With r2SCAN meta-GGA, we obtain for CdMg$_{2}$S$_{3}$ in Fdd2, No. 43 an electron effective mass along [100] of 0.27 m₀, an electron effective mass along c of 0.28 m₀ and a conduction-band effective mass along b of 0.28 m₀.
With r2SCAN+U, we obtain for Ca$_{2}$Fe$_{7}$O$_{11}$ in C2/m, No. 12 a conduction-band effective mass along b of 1.0 m₀ and an electron effective mass along [100] of 18 m₀.
With r2SCAN+rVV10, we obtain for BrFGa in P-1, No. 2 an effective mass m$_{n}$* for electrons 8° away from [011] of 0.43 m₀, an electron eff. mass (15° off the (100) normal) of 1.3 m₀ and an effective mass m$_{n}$* for electrons 14° away from [01−1] of 3.4 m₀.
With r2SCAN meta-GGA, we obtain for Cu$_{4}$P$_{10}$Sn in R3m, No. 160 an electron mass m* in the basal (ab) plane of 0.25 m₀ and an electron effective mass along c of 0.19 m₀.
With r2SCAN+rVV10, we obtain for AuPSe in Pca2$_{1}$, No. 29 an electron effective mass along c of 0.20 m₀, an electron effective mass along [100] of 0.47 m₀ and a conduction-band effective mass along b of 0.47 m₀.
Calculations on Pr$_{2}$S$_{5}$Th in Pnma, No. 62 with r2SCAN meta-GGA yield a conduction-band effective mass along b of 0.55 m₀, an electron effective mass along [100] of 0.61 m₀ and an electron effective mass along c of 1.0 m₀.
With r2SCAN meta-GGA, we obtain for BaGeO$_{8}$V$_{2}$ in C2/m, No. 12 a conduction-band effective mass along b of 1.5 m₀ and a m$_{e}$* (2° from [100]) of 6.9 m₀.
Calculations on CaCl$_{4}$K$_{2}$ in Pbam, No. 55 with r2SCAN+rVV10 yield an electron effective mass along c of 0.46 m₀, an electron effective mass along [100] of 0.55 m₀ and a conduction-band effective mass along b of 0.63 m₀.
Calculations on Br$_{6}$CdLaNa in P-31c, No. 163 with r2SCAN+rVV10 yield an electron mass m* in the basal (ab) plane of 0.74 m₀ and an electron effective mass along c of 1.6 m₀.
Calculations on AcNpO$_{8}$Pa$_{2}$ in I-4m2, No. 119 with r2SCAN meta-GGA yield an electron mass m* in the basal (ab) plane of 2.4 m₀ and an electron effective mass along c of 4.0 m₀.
Calculations on ordered Cd$_{0.5}$Zn$_{0.5}$Se in P-4m2, No. 115 with r2SCAN+rVV10 yield an electron mass m* in the basal (ab) plane of 0.11 m₀ and an electron effective mass along c of 0.12 m₀.
With r2SCAN meta-GGA, we obtain for CdSiTeO6 in P-31c an electron mass m* in the basal (ab) plane of 0.32 m₀ and an electron effective mass along c of 0.45 m₀.